Calculated properties

the reaction CH3CH2OH* → CH3CHOH* + H* on Mo(110) precovered with 2.9 (CH3)3CN per nm² (1.75 nm² cell) was studied in harmonic transition-state theory on RPBE//rev-vdW-DF2 (remark: the reactant is unbound in this method, so this means little), where its log10 of the forward rate constant in s⁻¹ (200 °C) equals 2.2, its log10 of the forward rate constant in s⁻¹ (300 °C) equals 3.9 and its log10 of the forward rate constant in s⁻¹ (400 °C) equals 5.2.
the metathesis reaction GeH₄ + TiCl₄ → GeH₃Cl + TiHCl₃ in the gas phase was studied in ωB97M-V//ωB97X-D3(BJ), where its Eckart tunneling factor at the highest transition state (100 °C) equals 1, its Eckart tunneling factor at the highest transition state (200 °C) equals 1, its Eckart tunneling factor at the highest transition state (300 °C) equals 1 and its Eckart tunneling factor at the highest transition state (400 °C) equals 1.